trigonal Si2CGe (11-20) surface (P3m1), thickness t = 5.1 Å; LDA; mean distance to the nearest neighbour 2.045 Å; distance between the film's outermost nuclei 4.621 Å; shortest distance between two atoms 1.781 Å
hexagonal titanium monosulphide (10-10) surface (P6_3/mmc), thickness t = 11.3 Å; GGA-PBE; mean distance to the nearest neighbour 2.421 Å; distance between the film's outermost nuclei 10.47 Å; shortest distance between two atoms 2.341 Å
orthorhombic PdAu2 (0 0 1) surface (Cmcm), thickness t = 4.1 Å; GGA-PBE; mean distance to the nearest neighbour 2.813 Å; distance between the film's outermost nuclei 2.085 Å; shortest distance between two atoms 2.795 Å
orthorhombic copper diselenide (1 0 0) surface, thickness t = 5.0 Å; GGA-PBEsol; mean distance to the nearest neighbour 2.362 Å; distance between the film's outermost nuclei 4.495 Å; shortest distance between two atoms 2.352 Å
CdAsO3, freestanding sheet; GGA-PBEsol; mean distance to the nearest neighbour 1.859 Å; height between the outermost atoms 2.912 Å; lattice constant a 5.431 Å; mean distance from As to its 3 nearest neighbours 1.733 Å
ScSbSeSTe, freestanding sheet; GGA-PBE; mean distance to the nearest neighbour 2.707 Å; height between the outermost atoms 6.844 Å; lattice constant a 4.038 Å; lattice constant b 6.990 Å; mean distance from Se to its 3 nearest neighbours 2.724 Å; mean distance from S to its 3 nearest neighbours 2.595 Å
orthorhombic Fe2CoNiB2 (1 1 0) surface (Fmm2), thickness t = 5.3 Å; LDA; mean distance to the nearest neighbour 2.019 Å; distance between the film's outermost nuclei 4.510 Å; shortest distance between two atoms 1.955 Å
trigonal ZrTi2C3 (10-10) surface (P-3m1), thickness t = 8.2 Å; GGA-PBE; mean distance to the nearest neighbour 2.084 Å; distance between the film's outermost nuclei 6.946 Å; shortest distance between two atoms 1.988 Å